First-principles data

ScAl3N4 in Cm, +1% biaxial strain in the (100) plane
functional: PET-OMat-S (machine-learned potential)
volume: 12 Å³/atom

CaLaTi2O6 in Fm-3m, at 1.5 GPa
functional: SevenNet-0 (machine-learned potential)
volume: 12 Å³/atom

TiSi2O6 in C222
functional: PET-OMat-S (machine-learned potential)
volume: 16 Å³/atom

cobalt aluminide (CoAl) in P213
functional: DFT (PBE)
volume: 12 Å³/atom